Computed values

r2SCAN gives a Ga atom (bonded to 4 O; 3.33 Å from the defect) at an O vacancy holding two H (charge +2; as one H on metal and a hydroxyl; the missing O was bonded to 1 In, 1 Ga and 1 Zn; nearest metals Ga at 1.8 Å, In at 2.1 Å, Zn at 2.6 Å, Ga at 3.1 Å and Zn at 3.8 Å) in amorphous InGaZnO$_{4}$ with a low mass density of 4.75 g cm⁻³ (remark: not checked against measurements; a learned potential made the glass; without the cell's charged background, about 0.2 eV higher per unit of positive charge; with the core hole its sign may differ) an initial-state Ga 1s binding-energy shift (relative to its element's mean in the defect-free film) of -0.20 eV and an initial-state Ga 1s binding-energy shift (relative to the same atom without the defect) of 0.06 eV.